Simulation summary

| formula | symmetry | system | theory | remark | result | measured |
|---|---|---|---|---|---|---|
| cubic W (tungsten) | Im3̄m, No. 229 | (901) face, unreconstructed, vicinal to (100) | LDA on rescaled PBEsol geometries | not checked against measurements | surface energy 4.4 J/m² | W (Im-3m): mean surface energy 2.9 J/m² |
| cubic TiN (titanium nitride) | Fm3̄m, No. 225 | (100) cleavage through a layer of substitutional Nb on Ti sites, 2.79 Nb per nm² or 1 per 4 primitive cells of the plane, neutral cell, cut between atomic planes 2.12 Å apart, with Ti and N outermost on both sides | r2SCAN | - | rigid separation energy (at a rigid opening of 2.2 Å) 3.307 J/m²; rigid separation energy (rigidly separated, far apart) 3.645 J/m² | - |
| otherwise clean InN(10-10) | - | reaction In(CH3)2* + H* → InCH3* + CH4(g) (elimination from an adsorbed fragment; the group's CH3 leaves with the other site's H) at two bonded surface atoms (In-H and N-In(CH3)2), 1.61 nm² cell | transition-state theory on HSE06-D3(BJ)//r2SCAN+rVV10 | not checked against measurements; a lower path may exist; the surface rearranged as it relaxed | log10 of the rate constant of crossing the barrier in s⁻¹ (from the start of the path, 400 °C) 0.4; log10 of the rate constant of crossing the barrier in s⁻¹ (from the start of the path, 550 °C) 2.8; log10 of the rate constant of crossing the barrier in s⁻¹ (from the start of the path, 700 °C) 4.5 | - |
| a 3-atom In cluster on hydroxylated monoclinic HfO2(-111), with 2.3 terminal OH and 2.3 bridging OH per nm² | - | lowest flat-lying form | r2SCAN+rVV10 | - | shortest In-In distance within the cluster 3.07 Å; shortest distance to a surface O atom 2.38 Å; net Bader charge on the cluster 0.58 e; net Hirshfeld spin moment on the cluster 0.6 μB; adhesion energy against the free cluster frozen in this shape (positive if bound) 2.68 eV | - |